Simulation summary

β-Si3N4(0001) with 6.0 F and 6.0 NH per nm², recoil ejection of SiF from the surface, kick along the outward normal to the group SiF as a whole, which has 3 Si-N bonds to the surface and whose Si lies 1.28 Å below the highest atom, 1.50 nm² cell at 0 K by DFT (r2SCAN) -> mean length of its Si-N bonds to the surface (before the kick) 1.71 Å, Si-F bond length within the group (before the kick) 1.60 Å, net Bader charge on the group before the kick 2.27 e, Bader effective charge of the struck silicon atom before momentum transfer 3.13 e, average Bader charge on the bonded N neighbours prior to recoil -2.20 e